Q: What does transition-state theory on rev-vdW-DF2//r2SCAN+rVV10 give for tetrakis(dimethylamido)hafnium adsorbed on a full inhibitor layer of butylphosphonic acid (bound by BuPO3H2 + OH* → PC4H10O3* + H2O; 3.4 per nm²) on a-TiO2 (4.1 OH/nm²) (1.46 nm² periodic slab, gas held at 10 Pa) (remark: not checked against measurements; one patch of a glass that a learned potential made; with estimated vibrations)?
A: The log10 θeq of the intact molecule at 250 °C, neglecting reactions is -7.5.

Q: What does optB88-vdW//rev-vdW-DF2 give for MoO2 adsorbed on Mo(110) already carrying 16.9 Si adatoms per square nanometre (lateral cell area: 1.12 nm²) (remark: the same calculation in rev-vdW-DF2 missed its lab check on clean surfaces)?
A: The adsorbate binding energy (negative = attractive) is -4.76 eV.

Q: What does r2SCAN give for an O atom (bonded to 1 In, 1 Ga and 1 Zn; 3.53 Å from the defect) at interstitial H (charge -1; as a hydroxyl; nearest metals In at 2.6 Å, Zn at 2.6 Å, Ga at 2.7 Å, Ga at 2.8 Å and In at 3.0 Å) in amorphous InGaZnO4 (remark: such values missed their lab check; a learned potential made the glass; metals trap two of the electrons, and in HSE06 such forms are almost never as stable as charge +1; includes a lasting rearrangement of the glass)?
A: The ¹⁷O quadrupole coupling C_Q (eQV_zz/h) is 5.84 MHz and the η (EFG) is 0.15.

Task: estimate the r2SCAN with HSE06 band edges result for the point defect W_Al in sapphire (Al2O3) (chemical potentials referenced to the elemental phases) (remark: not checked against measurements).
Answer: midgap formation energy 6.55 eV and stable charge state q at midgap EF 1 e

Task: estimate the harmonic transition-state theory on RPBE//rev-vdW-DF2 result for the elementary step AlH(CH3)* → Al(CH3)* + H* at the Al/Rh-terminated (110) surface of RhAl.
Answer: log10 kb (s⁻¹ per site, unit coverages) at 300 °C 12.4

Task: estimate the r2SCAN result for BaPtIn2 [Cmcm] (axes a < c < b).
Answer: lattice parameter a 4.534 angstrom, lattice parameter b 11.856 angstrom and cell length c 8.067 angstrom

Q: What does HSE06 on r2SCAN geometries give for a Zn atom (bonded to 4 O; 2.62 Å from the defect) (the higher in coupling of 2 such) at interstitial H (charge +1; as a hydroxyl; nearest metals Zn at 2.5 Å, Zn at 2.6 Å, Zn at 2.6 Å, Zn at 2.7 Å and Zn at 2.7 Å) in amorphous In-Zn oxide (In:Zn = 1:1) (remark: such values missed their lab check; a learned potential made the glass; the structure isn't a minimum in HSE06; includes a lasting rearrangement of the glass)?
A: The ⁶⁷Zn NMR quadrupolar coupling parameter C_Q is 23.5 MHz.

Q: What does optB88-vdW//r2SCAN+rVV10 give for the reaction Ru(tmm)(CO)3 → Ru(tmm)(CO)2* + CO* (Ru(tmm)(CO)3 = tricarbonyl(trimethylenemethane)ruthenium) at a full inhibitor layer of methanesulfonic acid (bound by MeSO3H → CH3SO3* + ½ H2; 5.4 per nm²), less one molecule per cell, on clean copper (111) surface (slab cell with a surface area of 1.48 nm²) (remark: not checked against measurements; from a constrained structure, not a true saddle; the inhibitors move aside, over an unknown barrier; the reference layer relaxed to a lower form)?
A: The TS energy relative to separated reactants is 1.53 eV, the barrier height measured from the adsorbed state is 2.28 eV and the inhibitor-induced shift in transition-state energy (inhibited minus uninhibited surface, each at its best site) is 1.57 eV.

Q: What does rev-vdW-DF2 give for the CH3CH2CH* → CH3CH2C* + H* step on the Si-terminated IrSi(011) slab (axes b < a < c)?
A: The r(C···H) of the scissile bond in the transition structure is 1.62 angstrom, the magnitude of the imaginary vibrational wavenumber at the saddle point, slab kept rigid is 761 cm⁻¹, the net Bader charge of the adsorbate at the transition state is -0.80 e and the ZPE(TS) − ZPE(reactant state) is -0.14 eV.

Q: What does CCSD(T)//ωB97X-D3(BJ) give for the gas-phase dissociative ionization e⁻ + SbH2(tBu) → SbH(tBu) + H⁺ + 2 e⁻ (remark: not checked against measurements)?
A: The 0 K thermochemical threshold energy is 16.40 eV.

Task: estimate the rev-vdW-DF2//r2SCAN+rVV10 result for the reaction RuO4 → RuO3* + O* at a full inhibitor layer of 3-hexyne (bound by hexyne → C6H9* + ½ H2; 3.2 per nm²) on clean ruthenium (0001) surface (slab cell with a surface area of 1.57 nm²) (remark: not checked against measurements).
Answer: ΔE_rxn (separated reactants → adsorbed products) -3.13 eV

Task: estimate the r2SCAN-D4//ωB97X-D3(BJ) result for the gas-phase dissociative electron attachment e⁻ + Ru(C6H6)(cod) → Ru(cod)⁻ + C6H6 (cod: 1,5-cyclooctadiene) (remark: not checked against measurements).
Answer: 0 K thermochemical threshold energy 2.26 eV